{"formula": "Ga dangling bond (backed by two As and one O) with Ge in place of the Ga near the interface of Al2O3 on Ga-terminated GaAs(001)", "case": "interface 1 (cation-terminated upper (001) face of GaAs under Al2O3), 0.7 Å into GaAs", "xc": "hybrid DFT (HSE06)", "remark": "one site in one model; this method missed its lab check", "isotropic Ge-73 hyperfine coupling constant of the atom with the largest spin density, charge state +1 [MHz]": -248.2}
{"formula": "GeO2/Ge(001) interface with a nearby oxygen vacancy", "case": "z = 0.9 Å into a-GeO2 (z = 0 at interface 2), bonding neighbors: 2 Ge", "xc": "hybrid DFT (HSE06)", "remark": "one site in one model; this method missed its lab check", "isotropic Ge-73 hyperfine coupling constant of the atom with the largest spin density, charge state -1 [MHz]": -286.1}
{"formula": "germanium monovacancy near the interface of SiO2 with the (001) face of germanium", "case": "depth 3.4 Å in Ge (interface 1), site coordinated by 4 Ge", "xc": "hybrid DFT (HSE06)", "remark": "one site in one model; this method missed its lab check", "isotropic Ge-73 hyperfine coupling constant of the atom with the largest spin density, charge state -3 [MHz]": -145.6}